DFT results

TaNbCN (space group Pmm2) (3 + 3 superlattice) was studied in DFT (PBE), where its average distance from Ta to its 6 nearest neighbors equals 2.252 Å.
Within DFT (PBE), TiTaV2C4 (space group P2/m) (1 + 1 superlattice) is found to have an average distance from Ta to its 6 nearest neighbors of 2.184 Å and an average distance from Ti to its 6 nearest neighbors of 2.167 Å.